First-principles data

Task: estimate the GGA-PBEsol result for AlNbO4 (Pnc2) (remark: without LO-TO splitting).
Answer: highest phonon wavenumber at q = 0 (without LO–TO splitting) 865 cm-1

Task: estimate the r2SCAN meta-GGA result for tetragonal CaCo₂Si₂ (I4/mmm) ((001)-plane biaxial strain: +2.4%, cell clamped out of plane) (remark: without LO-TO splitting).
Answer: highest phonon wavenumber at q = 0 (without LO–TO splitting) 372 cm-1

Q: What does r2SCAN+rVV10 give for monoclinic YBr₃ (C2/m) (remark: without LO-TO splitting)?
A: The highest phonon wavenumber at q = 0 (without LO–TO splitting) is 221 cm-1.

Task: estimate the DFT-LDA result for Mg6Al2N (Fm-3m) (remark: without LO-TO splitting).
Answer: highest phonon wavenumber at q = 0 (without LO–TO splitting) 477 cm-1